Computed values

tetragonal strontium titanate, pair made of a Mg substitutional on Ti and a missing O atom, charge +1, spin 1/2, on the O site with 4 Sr and 2 Ti at a mean 2.49 Å, about C1 symmetry, nucleus: Ti with 5 O at 1.76 to 1.95 Å, 1.94 Å from the atom with the most spin; r2SCAN on HSE06 geometries (remark: this charge is never the stable one; some of the distortion may be the host's own; in a test radical the isotropic part was over 25% off the all-electron value); isotropic part of the ⁴⁷Ti hyperfine tensor 6.76 MHz; axial component of the ⁴⁷Ti hyperfine tensor, (A∥ − a_iso)/2 -0.06 MHz
wurtzite aluminum nitride, Co substitutional on Al, charge +1, spin 5/2, about C3v symmetry, nucleus: Al with 4 N at 1.88 to 1.92 Å, 3.13 Å from the atom with the most spin, mean of 6 alike; HSE06 hybrid DFT; ²⁷Al C_Q 3.89 MHz; quadrupolar asymmetry parameter η_Q 0.63; ∫(ρ↑ − ρ↓) dV over the atom's Voronoi cell 0.011 electrons; local s-channel spin population (PAW-sphere projection) 0.001 electrons; site-projected net spin of p character (PAW sphere) 0.004 electrons; d contribution to the site's PAW-sphere spin magnetisation 0.004 electrons
amorphous gallium zinc oxide with an atomic Ga:Zn ratio of 2:1, O atom (neighbours Ga at 1.91 Å (which has 4 O), Zn at 1.96 Å (4 O), Zn at 1.99 Å (4 O), Ga at 2.06 Å (4 O); 2.86 Å from the defect) at interstitial H (charge -1; as H on metal; nearest metals Ga at 1.6 Å, Zn at 2.1 Å, Ga at 2.3 Å, Ga at 2.9 Å and Ga at 3.1 Å); r2SCAN meta-GGA (remark: such values missed their lab check; a learned potential made the glass; usually not the lowest form at this charge; includes a lasting rearrangement of the glass); oxygen-17 quadrupolar coupling C_Q 2.71 MHz; η_Q 0.32
gaseous In(vinyl), name: vinylindium; binary-encounter-Bethe (BEB) theory on G0W0 levels//ωB97X-D3(BJ) (remark: not checked against measurements); total electron ionization cross section at 50 eV 10.0 Å²; total electron ionization cross section at 70 eV 10.3 Å²; total electron ionization cross section at 100 eV 9.94 Å²; total electron ionization cross section at 200 eV 7.91 Å²; total electron ionization cross section at 500 eV 4.74 Å²; total electron ionization cross section at 1000 eV 2.91 Å²
rhenium (P6_3/mmc), freestanding 0.89 nm thick membrane with (0001) surface orientation, made, 4 atomic layers; PBEsol on rescaled r2SCAN geometries; density of states at the Fermi level 0.615 states/(eV atom)
amorphous Ga-Zn oxide (Ga:Zn = 1:5), O atom (neighbours Ga at 1.82 Å (which has 4 O), Zn at 1.93 Å (3 O), Zn at 1.95 Å (4 O); 3.51 Å from the defect) at an O vacancy holding one H (charge 0; as H on metal; the missing O was bonded to 4 Zn; nearest metals Zn at 2.0 Å, Zn at 2.0 Å, Zn at 2.1 Å, Zn at 2.3 Å and Zn at 3.5 Å); HSE06 on r2SCAN geometries (remark: a learned potential made the glass; it may ionize in a larger cell; this form is never the stable one in HSE06); l = 0 component of the spin population in the atom's PAW augmentation sphere 0.008 electrons; spin-up minus spin-down p occupancy of the atom's PAW sphere 0.047 electrons
B4 zinc oxide, pair made of a Na substitutional on Zn and a S substitutional on O, charge +1, C1 symmetry, atom: the defect's S, with 1 O, 2 Zn and 1 Na as neighbours; r2SCAN meta-GGA; highest local vibrational mode (LVM) frequency with only this atom allowed to move 395 cm^-1; Einstein-oscillator wavenumber ν̃_E for one atom vibrating along its second-stiffest axis in an otherwise rigid lattice 309 cm^-1; Einstein-oscillator wavenumber ν̃_E for one atom vibrating along its axis of smallest force constant in an otherwise rigid lattice 271 cm^-1
m-hafnium oxide, pair made of a Ca substitutional on Hf and a S substitutional on O, charge -1, spin 1/2, on the O site with 3 Hf at a mean 2.08 Å, about C1 symmetry, nucleus: O with 3 Hf at 2.05 to 2.25 Å and 1 S at 2.35 Å, 2.35 Å from the atom with the most spin; HSE06 hybrid DFT (remark: this charge is never the stable one); isotropic hyperfine interaction with the oxygen-17 nucleus -56.6 MHz; axial component of the ¹⁷O hyperfine tensor, (A∥ − A_iso)/2 -45.1 MHz; nuclear quadrupole coupling constant of ¹⁷O -2.86 MHz; quadrupolar asymmetry parameter η_Q 0.31; ∫(ρ↑ − ρ↓) dV over the atom's Voronoi cell 0.267 electrons; local s-channel spin population (PAW-sphere projection) 0.008 electrons
a-In–Ga–Zn–O with cation ratio In:Ga:Zn = 2:3:1, O atom (bonded to 2 In and 2 Zn; 3.04 Å from the defect) at an O vacancy (charge +2; the missing O was bonded to 1 In and 2 Ga; nearest metals Ga at 2.3 Å, Ga at 2.4 Å, In at 2.6 Å, Zn at 2.8 Å and Ga at 3.1 Å); LAK on r2SCAN geometries (remark: such values missed their lab check; a learned potential made the glass; includes a lasting rearrangement of the glass); oxygen-17 quadrupolar coupling C_Q 1.40 MHz
a shorted capacitor of polar (Pca21) ZrO2 (001) between N-ended ZrN(111) electrodes, 8 cation planes thick, rock-salt ZrN strained to fit the film, single domain, polarization counted from cubic fluorite; r2SCAN+rVV10 (remark: the same calculation in HSE06 missed its lab check; the electrode is strained by up to 6.2%; an electrode reconstructed; an interface reacted); conduction-band offset from the electrode Fermi level (P away from the interface) 2.08 eV; electron Schottky barrier height with polarization pointing toward the interface 1.40 eV; depth of the valence-band maximum below the electrode Fermi level (P away from the interface) 2.39 eV; hole Schottky barrier height with polarization pointing toward the interface 3.07 eV
Al2O3 on 4H-SiC(0001), O atom (bonded to 4 Al at 1.85 to 2.27 Å; 2.4 Å from the defect's centre; 2.2 Å into the amorphous Al2O3 from the interface at the C face (000-1) of 4H-SiC) at an O vacancy (charge +2; 2.1 Å into the amorphous Al2O3 from the interface at the C face (000-1) of 4H-SiC) in a stack; HSE06 ΔSCF (remark: atoms' shifts narrowly missed their lab check; one small model of the interface; includes a wider rearrangement of the stack); O 1s XPS peak shift toward higher binding energy from the average position inside the amorphous Al2O3 before the defect is introduced 1.04 eV
sapphire (alumina), pair made of a Ga substitutional on Al and a Mg substitutional on Al, charge +2, spin 3/2, about C1 symmetry, nucleus: Al with 6 O at 1.83 to 2.00 Å, 2.0 Å from the atom with the most spin; PBEsol on HSE06 geometries (remark: the isotropic part lacks core polarization); a_iso(²⁷Al) -11.5 MHz; ²⁷Al anisotropic hyperfine constant b (A∥ = a + 2b) 0.02 MHz
zinc-blende ZnSe (F-43m), vacancy of Zn next to a vacancy of Zn, charge -2; r2SCAN meta-GGA (remark: such values missed their lab check, which had only other elements); initial-state ΔBE(Zn 2p) vs. defect-free crystal (single atom at r = 6.3 Å from defect center) 0.14 eV
stibnite antimony trisulfide (Pnma), Bi substitutional on S, on the 4c site with 3 Sb neighbours at a mean 2.75 Å; r2SCAN+rVV10 with HSE06 band edges (remark: a lower state may be missing; this method missed its lab check on levels); ZPL position for hole capture by a center of charge -1 1.00 eV; lattice reorganization energy λ (h⁺ capture, initial q = -1) 0.38 eV; average phonon energy ⟨ħω⟩ for hole trapping at a defect of charge -1 19 meV; Huang–Rhys factor (lower bound) for hole capture in the -1 charge state 19.6; classical barrier height E_b for nonradiative h⁺ capture at q = -1 0.26 eV; photoluminescence linewidth at 300 K for recombination of a valence-band hole with the defect in charge state -1 0.34 eV
a-In–Ga–Zn–O with cation ratio In:Ga:Zn = 1:3:6, O atom (bonded to 4 Zn; 3.07 Å from the defect) at an O vacancy with one H 4.2 Å away (charge -1; as H on metal; the missing O was bonded to 1 Ga and 3 Zn; the metals nearest to the vacant site are Zn at 1.4 Å, Zn at 1.4 Å, Zn at 1.6 Å, Zn at 3.4 Å and Zn at 3.4 Å); r2SCAN meta-GGA (remark: such values missed their lab check; a learned potential made the glass; metals trap two of the electrons, and in HSE06 such forms are almost never as stable as charge +1; the sign means little, as η is near 1); oxygen-17 quadrupolar coupling C_Q 2.15 MHz; η_Q 0.93
OH-terminated amorphous Ta2O5 (4.7 OH nm⁻²), surface O atom (bonded to 2 Ta, and to Ta of the adsorbate; 1.9 Å below the adsorbate-free surface's top heavy atom) beside the adsorbed product of the step O-Ta(NMe2)4* + H2O → O-Ta(NMe2)3(OH)* + HNMe2 (earlier: Ta(NMe2)5 binds at O-H and loses NMe2 as HNMe2), coverage 0.79 per nm²; HSE06 ΔSCF on r2SCAN+rVV10 geometries (remark: its lab check passed, but had no case like this; one small patch, and a learned potential made the glass; the surface is metastable, as it has a lower form; the product may have lower forms); E_B(O 1s) (adsorbate-free surface E_vac = 0, calibrated to one experimental line) 535.30 eV; O 1s chemical shift referenced to the substrate's own O 1s line -0.02 eV